baddeleyite (zirconia), complex formed by Hf incorporated on the Zr sublattice and La incorporated on the Zr sublattice, charge 0, spin 1/2, about C1 symmetry, nucleus: Zr with 7 O at 2.03 to 2.33 Å, 3.9 Å from the atom with the most spin by HSE06 (remark: a lower, rearranged state exists; the isotropic part is numerically unsure by about 3 MHz; the isotropic part lacks core polarization) => ⁹¹Zr principal hyperfine coupling constant of smallest magnitude -1.56 MHz, ⁹¹Zr hyperfine interaction tensor eigenvalue of second-largest magnitude -1.63 MHz, A(⁹¹Zr) principal value (largest in magnitude) -12.0 MHz